| formula | space group | functional | remark | result |
|---|---|---|---|---|
| monoclinic Ti2IrRuSi4 | #6 | PBE | doubtful: it includes the strain energy of another functional's geometry | E_form -0.52 eV/atom |
| trigonal ordered NbSe1.25Te0.75 | #156 | PBE+D3(BJ) | doubtful | D(E) averaged from about 0.4 eV below to about 0.4 eV above E_F 0.788 states/eV per atom |